Computed values

HSE06 gives WCa₂SrO₆ (R3, rhombohedral) a computed band gap of 5.09 eV.